Calculated properties

compound & system & method & remark & trap level E$_t$(+4/+2) above E$_V$ of monoclinic HfO$_2$ [eV] \\
\hline
O vacancy with 2 added H atoms near the monoclinic HfO$_2$(001)/amorphous SiO$_2$ interface & 2.5 Å from interface 1, on the monoclinic HfO$_2$ side & HSE06 hybrid DFT & one site in one model; the passivant doesn't stay bonded at the defect; its depth differs with its charge; this method missed its lab check & 2.04 \\